## homogeneous gas reaction Sn(CH3)4 + SiHCl → Sn(SiHClCH3)(CH3)3 (bond insertion)
ωB97M-V//ωB97X-D3(BJ) results
κ_Eck at 100 °C for the highest-lying TS: 1.1
κ_Eck at 200 °C for the highest-lying TS: 1
κ_Eck at 300 °C for the highest-lying TS: 1
κ_Eck at 400 °C for the highest-lying TS: 1

## gas-phase abstraction reaction of Ta(CH3O)5 with CH3 to give Ta(CH3O)4(HCHO) and CH4
ωB97M-V//ωB97X-D3(BJ) results
κ_Eck at 100 °C for the highest-lying TS: 9
κ_Eck at 200 °C for the highest-lying TS: 3.6
κ_Eck at 300 °C for the highest-lying TS: 2.4
κ_Eck at 400 °C for the highest-lying TS: 1.9